DFT results

When Zr diffusion along the coincidence interface of Ir(111) with O-terminated α-quartz SiO₂(0001) (matched at 13:4 surface cells, rotated by 13.9°, SiO2 strained by -0.4% and -0.4%) is calculated with r²SCAN (remark: this method missed its lab check; an idealized interface; metastable, as the host can rebuild around the defect; the defect probably lies lower away from the interface; may depend on the cell's width), the migration barrier of the Zr interstitial or interstitialcy (along [-101]) is 1.69 eV and the migration barrier of the Zr interstitial or interstitialcy (along [1-21]) is 1.69 eV.